First-principles data

Q: What does DD-PBE0 on HSE06 geometries give for N on O's site next to Ti on Zr's site in monoclinic ZrO2 (space group P21/c) (charge +2, spin 1/2, on the O site with 3 Zr at a mean 2.09 Å, about C1 symmetry, nucleus: Zr with 7 O at 2.07 to 2.28 Å, 3.12 Å from the atom with the most spin) (remark: not checked against measurements)?
A: The CQ(⁹¹Zr) is -41.5 MHz.